Calculations on polar α-In2Se3-type monolayer In2S3 covered with a monolayer of WSe2 (2×2 on √3×√3 cells, rotated by 30°, the polar layer strained to fit) with r2SCAN+rVV10 (remark: not checked against measurements) yield a size of the electrostatic potential jump across an isolated α-In2Se3-type In2S3 layer strained to this lattice of 1.663 V.